formula & space group & system & functional & remark & result \\
\hline
[Ru(C$_3$H$_4$N$_2$)(OH)(H$_2$O)$_4$]²⁺(aq) & - & octahedral, doublet, ligand bound by 1 ring N, protonated at ring N; ligand, in any protonation state: pyrazole & B3LYP-D4/C-PCM with 12 explicit outer waters & - & average Ru–N(ring) bond length 2.016 Å; average Ru–O(hydroxide) bond length 1.970 Å; mean Ru–O(water) bond distance 2.098 Å; no. of H-bonds donated to outer H₂O 8; H-bond count with outer waters (solute as acceptor) 3 \\
Pt vacancy on Si-terminated I4/mmm Pt2Si(001) & - & ideal cut, lowest-energy termination & PBEsol & not checked against measurements; this ideal face wouldn't be stable in equilibrium & effective formation energy E$_f$,eff at T = 300 °C, referenced to the stoichiometric bulk 1.05 eV \\
Al & Fm-3m & step along [010] on the (100) surface, unreconstructed, one layer high, from the vicinal (501) surface with terraces 10.0 Å wide, mean over the Al atoms with 8 neighbours within 3.41 Å & PBEsol & - & displacement u$_⊥$ from the bulk lattice site (normal to the vicinal plane, positive outwards) 0.02 Å; mean bond-length relaxation (d − d$_{bulk}$)/d$_{bulk}$ 0.1 % \\
dissociative attachment process e + WO$_2$Br → O + WOBr⁻ in the gas phase & - & - & PBE0-D3(BJ)//ωB97X-D3(BJ) & not checked against measurements; a ground state's spin is unsure & reaction threshold energy from thermochemistry at 0 K 5.25 eV \\